Calculated properties

compound, theory, "d(Sc_ads–Si_surf), shortest [angstrom]", shortest adsorbate-surface Sc-Sc bond length [angstrom], "d(C_ads–Sc_surf), shortest [angstrom]", "d(H_ads–Sc_surf), shortest [angstrom]", longest scandium-carbon bond length in the adsorbate [angstrom], longest C–C bond in the adsorbed species [angstrom]
Sc(MeCp)2 adsorbed on Sc/Si-terminated ScSi(010) (axes c < a < b), rev-vdW-DF2, 2.79, 3.51, 2.56, 2.17, 2.54, 1.50